{"compound": "cubic KCaTa2O6", "space_group": "Fm-3m", "system": "with the lattice vectors of KBaTa2O6", "method": "DFT-HSE06", "density of states within about 0.2 eV of the Fermi level [states/eV per atom]": 0.141}
{"compound": "tetragonal Cr8Ir", "space_group": "I4/mmm", "system": "-3% [001] uniaxial strain", "method": "DFT-PBEsol", "density of states within about 0.2 eV of the Fermi level [states/eV per atom]": 1.032, "energy relative to the unstrained cell [meV/atom]": 14.70, "uniaxial stress, positive in tension [GPa]": -13.72}
{"compound": "tetragonal ordered Al0.5Ga0.5Te", "space_group": "P4/nmm", "system": "under biaxial strain of -1.5% in the (001) plane", "method": "r2SCAN+D3(BJ)", "remark": "doubtful: the k-mesh, or the interpolation on it, may be too coarse", "density of states within about 0.2 eV of the Fermi level [states/eV per atom]": 0.424}
{"compound": "hexagonal AsS", "space_group": "P6_3mc", "method": "DFT (LDA)", "remark": "doubtful", "density of states within about 0.2 eV of the Fermi level [states/eV per atom]": 0.829}
{"compound": "cubic NbWCo4", "space_group": "F-43m", "method": "vdW-DF2", "density of states within about 0.2 eV of the Fermi level [states/eV per atom]": 1.882, "spin polarisation near the Fermi level [%]": -7.70, "largest spin moment on one atom [μB]": 0.247}
{"compound": "orthorhombic MgCrMn2B4", "space_group": "Pmmm", "method": "SOGGA", "density of states within about 0.2 eV of the Fermi level [states/eV per atom]": 0.451}
{"compound": "orthorhombic ordered Mo0.5W0.5Ge2", "space_group": "Cmmm", "system": "at a pressure of 4 GPa", "method": "DFT-PBEsol", "density of states within about 0.2 eV of the Fermi level [states/eV per atom]": 0.251}
{"compound": "orthorhombic Sc2CoRh3Sn2", "space_group": "Fmmm", "system": "-1.5% [100] uniaxial strain", "method": "DFT-r2SCAN", "density of states within about 0.2 eV of the Fermi level [states/eV per atom]": 0.662, "energy relative to the unstrained cell [meV/atom]": 1.240, "uniaxial stress, positive in tension [GPa]": -1.337}
{"compound": "tetragonal V2PdCu", "space_group": "P4/mmm", "system": "shear strain of +1.5% between the [001] and [110] directions", "method": "SCAN", "density of states within about 0.2 eV of the Fermi level [states/eV per atom]": 0.802, "mean Fermi velocity [10⁵ m/s]": 3.401, "energy relative to the unstrained cell [meV/atom]": 1.237, "shear stress [GPa]": 1.927}
{"compound": "trigonal ordered Ba0.5Sr0.5ZnSn", "space_group": "P-3m1", "method": "DFT-PBEsol", "density of states within about 0.2 eV of the Fermi level [states/eV per atom]": 0.255}
{"compound": "cubic KReF6", "space_group": "Fm-3m", "method": "DFT-PBEsol", "remark": "doubtful: the average over energy may be far from the value at the Fermi level itself, and can even change the other way", "density of states within about 0.2 eV of the Fermi level [states/eV per atom]": 1.017}
{"compound": "TaTi2W3Al2", "space_group": "C2", "method": "DFT-r2SCAN", "density of states within about 0.2 eV of the Fermi level [states/eV per atom]": 1.028}
{"compound": "orthorhombic Zr3SnSi", "space_group": "Cmmm", "method": "TM", "density of states within about 0.2 eV of the Fermi level [states/eV per atom]": 0.795}
{"compound": "tetragonal Ca2Pd3AgGa4", "space_group": "P-4m2", "system": "under biaxial strain of -0.5% in the (001) plane", "method": "DFT-PBEsol", "density of states within about 0.2 eV of the Fermi level [states/eV per atom]": 0.484, "mean in-plane stress, positive in tension [GPa]": -0.352}
{"compound": "La2YBiTe2", "space_group": "Imm2", "system": "+1.2% uniaxial strain along [001]", "method": "HSE12", "density of states within about 0.2 eV of the Fermi level [states/eV per atom]": 0.408, "energy relative to the unstrained cell [meV/atom]": 0.809, "uniaxial stress, positive in tension [GPa]": 0.655}
{"compound": "tetragonal SnSi2", "space_group": "I4/mmm", "method": "DFT (LDA)", "density of states within about 0.2 eV of the Fermi level [states/eV per atom]": 0.465, "mean Fermi velocity [10⁵ m/s]": 12.31}